First-principles data

| Crystal | System | Method | Remark | Ionization energy of occupied level 1, counted from the highest, degenerate levels grouped [eV] | Ionization energy of occupied level 2, counted from the highest, degenerate levels grouped [eV] | Ionization energy of occupied level 3, counted from the highest, degenerate levels grouped [eV] | Ionization energy of occupied level 4, counted from the highest, degenerate levels grouped [eV] | Ionization energy of occupied level 5, counted from the highest, degenerate levels grouped [eV] | Ionization energy of occupied level 6, counted from the highest, degenerate levels grouped [eV] |
|---|---|---|---|---|---|---|---|---|---|
| gaseous Ta(NtBu)(OH)2 | name: (tert-butylimido)dihydroxotantalum | G0W0@ωB97X-D3(BJ)//ωB97X-D3(BJ) | not checked against measurements | 7.4 | 9.0 | 9.2 | 11.8 | 12.0 | 12.1 |